DFT results

Compound & Space group & Method & Result \\
\hline
La-Cu-Ga compound La$_2$CuGa & Pmmn, No. 59 & r2SCAN & r2SCAN plasma frequency 2.27 eV; ρ(300 K) for 8 nm × 8 nm wire from r2SCAN 142.7 μΩ-cm; ρ$_{ph}$(77 K) from Ziman's formula with r2SCAN 27.93 μΩ-cm; Drude relaxation time at room temperature (r2SCAN) 7.3 fs; r2SCAN relative temperature coefficient of the electron-phonon resistivity, d(ln ρ)/dT, at room temperature 0.343 % per K; maximum-to-minimum directional resistivity ratio from the r²SCAN functional 1.31 \\
YAgBi2 & P4/nmm & r2SCAN & r2SCAN plasma frequency 4.67 eV; ρ(300 K) for 8 nm × 8 nm wire from r2SCAN 43.0 μΩ-cm; ρ$_{ph}$(77 K) from Ziman's formula with r2SCAN 4.81 μΩ-cm; Drude relaxation time at room temperature (r2SCAN) 9.9 fs; r2SCAN relative temperature coefficient of the electron-phonon resistivity, d(ln ρ)/dT, at room temperature 0.343 % per K; maximum-to-minimum directional resistivity ratio from the r²SCAN functional 3.58 \\
dysprosium selenide Dy$_5$Se$_7$ & C2/m, No. 12 & r2SCAN & r2SCAN plasma frequency 2.08 eV; ρ(300 K) for 8 nm × 8 nm wire from r2SCAN 66.8 μΩ-cm; Ziman resistivity ρ$_e$-ph at T = 77 K 16.60 μΩ-cm; Drude relaxation time at room temperature (r2SCAN) 12.6 fs; r2SCAN relative temperature coefficient of the electron-phonon resistivity, d(ln ρ)/dT, at room temperature 0.351 % per K; maximum-to-minimum directional resistivity ratio from the r²SCAN functional 9.08 \\
Y3Pd5 & Cmcm & r2SCAN & r2SCAN plasma frequency 3.43 eV; ρ(300 K) for 8 nm × 8 nm wire from r2SCAN 40.4 μΩ-cm; ρ$_{ph}$(77 K) from Ziman's formula with r2SCAN 4.40 μΩ-cm; Drude relaxation time at room temperature (r2SCAN) 19.3 fs; r2SCAN relative temperature coefficient of the electron-phonon resistivity, d(ln ρ)/dT, at room temperature 0.346 % per K; maximum-to-minimum directional resistivity ratio 1.48 \\
tantalum vanadium carbide TaVC & P3m1, No. 156 & the bands' velocities (r2SCAN, with PBEsol's spin-orbit correction) & r2SCAN plasma frequency 2.62 eV \\
ScHf2N3 & P-3m1 & the bands' velocities (r2SCAN, with PBEsol's spin-orbit correction) & r2SCAN plasma frequency 7.07 eV \\
lanthanum thorium nitride LaThN$_2$ & R$\bar{3}$m, No. 166 & r2SCAN & r2SCAN plasma frequency 4.81 eV; ρ(300 K) for 8 nm × 8 nm wire from r2SCAN 41.9 μΩ-cm; ρ$_{ph}$(77 K) from Ziman's formula with r2SCAN 2.35 μΩ-cm; Drude relaxation time at room temperature (r2SCAN) 8.9 fs; r2SCAN relative temperature coefficient of the electron-phonon resistivity, d(ln ρ)/dT, at room temperature 0.408 % per K; maximum-to-minimum directional resistivity ratio from the r²SCAN functional 1.06 \\